## m-hafnium oxide, Sn-Sc pair (SnHf–ScHf)
HSE06 results
metastable (+/2+) level relative to the valence band maximum: 0.23 eV
metastable (+/2+) level's depth below the conduction band minimum: 5.45 eV
metastable (0/+) level relative to the valence band maximum: 0.15 eV
metastable (0/+) level's depth below the conduction band minimum: 5.54 eV
metastable (2−/−) level relative to the valence band maximum: 4.91 eV
metastable (2−/−) level's depth below the conduction band minimum: 0.77 eV